When Ti2Au6In in C2/m is calculated with DFT-r2SCAN, the L* is 79, the color coordinate a* is -1, the b* coordinate in CIELAB colour space is 2 and the chroma (C*_ab) is 2. When C7H8N2O4S in P-1 is calculated with r2SCAN+rVV10 shifted to the HSE06 gap, the long-wavelength index of refraction is 1.80, the electronic part of the relative permittivity (ε_el) is 3.23, the refractive index at 589 nm is 1.87, the birefringence in the long-wavelength limit is 0.410, the optical birefringence at 589 nm is 0.474 and the V-number is 13. We ran DFT-r2SCAN on Au2SnZn2 in I4/mmm and found that its first-neighbor distance r(Au–Zn) is 2.63 angstrom and its first-neighbor distance r(Au–Sn) is 3.04 angstrom. We ran r2SCAN shifted to the HSE06 gap + spin-orbit coupling on AlBiO6Te in P312 and found that its direct optical absorption onset E_onset at 1 μm⁻¹ is 3.39 eV, its computed absorption threshold measured from the band-gap energy is 0.12 eV, its direct optical absorption onset E_onset at 10 μm⁻¹ is 3.95 eV, its direct optical absorption coefficient α at λ = 589 nm is 0.00 per μm and its theoretical maximum power conversion efficiency of a 0.5 μm thick solar cell from direct absorption is 1.7 %. When Tc2Tm in P63/mmc is calculated with DFT-r2SCAN, the imaginary dielectric function ε_2 (interband only) at 3 eV is 18 and the imaginary dielectric function ε_2 (interband only) at 5 eV is 8.2. When Bi2Cl7Tl in P-1 is calculated with r2SCAN+rVV10, the elastic constant C11 is 26.5 GPa, the elastic constant C12 is 15.9 GPa, the elastic constant C13 is 12.2 GPa, the elastic constant C22 is 39.4 GPa, the elastic constant C23 is 14.7 GPa and the elastic constant C33 is 36.8 GPa. When Al3MgZn3 in P63/m is calculated with DFT-r2SCAN, the number of electrons in occupied 3d states per Zn atom is 10, the occupied Zn 3d band centre relative to E_F is -7.99 eV, the number of electrons in occupied 3p states per Al atom is 2.6 and the occupied Al 3p band centre relative to E_F is -4.36 eV. We ran DFT-r2SCAN on Ba2CaO6Pd in Fm-3m and found that its average atomic basin volume of barium from Bader analysis is 22.9 Å³, its average atomic basin volume of calcium from Bader analysis is 10.5 Å³, its average atomic basin volume of palladium from Bader analysis is 9.8 Å³ and its average atomic basin volume of oxygen from Bader analysis is 13.4 Å³. We ran DFT-r2SCAN on O6RhRuTa in P42nm and found that its number of electrons in occupied 4d states per Rh atom is 7.2, its occupied Rh 4d band center relative to the valence band maximum is -2.68 eV, its number of electrons in occupied 4d states per Ru atom is 5.9, its occupied Ru 4d band center relative to the valence band maximum is -3.35 eV, its number of electrons in occupied 5d states per Ta atom is 2.3 and its occupied Ta 5d band center relative to the valence band maximum is -5.45 eV. We ran DFT-r2SCAN on Cd3O2S in Cc and found that its pressure coefficient of the band gap dE_g/dP is 9.5 meV/GPa, its computed volume deformation potential of the band gap a_V is -0.84 eV, its computed change in the smallest direct energy gap per unit volumetric strain is -0.84 eV and its bulk modulus under hydrostatic loading is 87.7 GPa. When Cs2O6OsTl3 in C2/m is calculated with DFT-HSE06, the computed bandgap is 0.4 eV. When Bi2Ge3S6 in R3m is calculated with r2SCAN+rVV10, the reflectivity (450 nm) is 46 %, the reflectivity (550 nm) is 46 %, the reflectivity (633 nm) is 45 % and the reflectivity (650 nm) is 45 %. We ran DFT-r2SCAN on Pd2Pt9Zn in P4/mmm and found that its bulk resistivity times mean free path along the axis where the product is largest is 9.77 ×10⁻¹⁶ Ω m². We ran DFT-r2SCAN on Ca3Ga4 in Immm and found that its number of electrons in occupied 4s states per Ga atom is 1.2, its occupied Ga 4s band centre relative to E_F is -6.26 eV, its number of electrons in occupied 4p states per Ga atom is 2.8 and its occupied Ga 4p band centre relative to E_F is -1.97 eV. We ran DFT-HSE06 on Br6LiRb2Sb in Fm-3m and found that its computed bandgap is 3.0 eV. We ran DFT-r2SCAN on PdYZn in C2/m and found that its yttrium electric field gradient (V_zz) is -0.60 ×10²¹ V/m², its yttrium electric field gradient (EFG) asymmetry parameter is 0.94, its palladium electric field gradient (V_zz) is 10.8 ×10²¹ V/m², its palladium electric field gradient (EFG) asymmetry parameter is 0.18, its Pd NQCC (absolute value) is 172 MHz and its maximum palladium nuclear quadrupole resonance (NQR) frequency is 51.3 MHz.